Formula  Symmetry  Case  Functional  Remark  Result
As2 In6 P3 Sb1  P31m, trigonal  (10-10) facet, 13.0 Å film  r2SCAN+D3(BJ)  -  E_vac − E_CBM 3.9 eV
Ge3 Si2 Sn1  P3m1, trigonal  (11-20) facet, 4.1 Å film, hydrogen-capped  PBEsol  -  VBM depth below vacuum 5.0 eV
Bi2 Ge1 Te4  R-3m, rhombohedral  ultrathin sheet, 1 layer  rev-vdW-DF2  -  VBM depth below vacuum 5.4 eV
Ag3 Au1  P63/mmc, hexagonal  (0001) facet, 9.4 Å film  PBEsol  -  vacuum work function 4.6 eV
ferroelectric LiNbO3  R3c, rhombohedral  (11-20) facet, 7.8 Å film  WC  doubtful: it includes the strain energy of another functional's geometry  surface formation energy 1.3 J/m2
Ca2TiMn2O8  C2/m  -  PBEsol  -  speed of sound (longitudinal, polycrystalline) 7.479 km s⁻¹; polycrystalline shear wave velocity 3.906 km s⁻¹; Debye temperature from elastic constants 574.7 K
Br1 In2 P1  Pmn21, orthorhombic  ultrathin sheet, 1 layer  HSE06@PBE  -  calculated minimum vertical band gap 1.406 eV
Bi1 Ga2 In2 P3  Cm, monoclinic  -  r²SCAN  doubtful: it includes the strain energy of another functional's geometry  formation enthalpy -0.2 eV atom⁻¹